Computed values

compound  system  method  remark  isotropic ⁹¹Zr HFCC [MHz]
monoclinic zirconia  pair made of a substitutional Si impurity at the Zr site and a substitutional Y impurity at the Zr site, charge 0, spin 1/2, about C1 symmetry, nucleus: Zr with 7 O at 2.05 to 2.31 Å, 2.12 Å from the atom with the most spin  PBEsol on HSE06 geometries  a lower, rearranged state exists; the isotropic part is numerically unsure by about 3 MHz; the isotropic part lacks core polarization  16.0